First-principles data

- Ti2BN [Cmcm, no. 63]: r2SCAN+rVV10 shear modulus G 166 GPa, tensile modulus 407 GPa